DFT results

| Crystal | Space group | System | Theory | Result |
|---|---|---|---|---|
| Nb$_{4}$W$_{2}$Mo$_{3}$ | P$\bar{3}$m1 | - | PBEsol+DMFT | largest lasting moment of a d shell in the paramagnet 0.077 μB; largest instantaneous moment of a d shell 1.753 μB |
| NbFe2In | Fm-3m | (110) surface, 6.4 Å film | PBEsol+DMFT | largest lasting moment of a d shell in the paramagnet 1.789 μB; largest instantaneous moment of a d shell 2.347 μB; mass enhancement of the quasiparticles 3.334 |
| FeRhNi$_{2}$ | P4/mmm | Cu incorporated on the Fe sublattice (CuFe), dopant: Cu, 12.5% | PBEsol+DMFT | largest lasting moment of a d shell in the paramagnet 2.479 μB; largest instantaneous moment of a d shell 2.744 μB |
| FeW$_{7}$B$_{4}$ | Amm2 | distant pair | PBEsol+DMFT | largest lasting moment of a d shell in the paramagnet 0.822 μB; largest instantaneous moment of a d shell 1.960 μB |